r2SCAN ΔSCF on r2SCAN+rVV10 geometries run on clean NiSi(010) (Pnma setting, b the shortest axis), surface Ni atom (bonded to 6 Si, and to Co of the adsorbate; 1.4 Å below the adsorbate-free surface's top heavy atom) beside intact adsorbed CoCp(CO)2, coverage 0.89 per nm² (remark: its lab check passed, but had no case like this; the thin slab distorts; the surface is metastable, as it has a lower form; partly dissociated, with a bond stretched by over 18%) finished: binding energy offset of the nickel 2p3/2 photoemission peak from the substrate's own peak = -0.32 eV, Ni 2p3/2 XPS shift due to final-state effects, measured from the substrate's own peak = -0.08 eV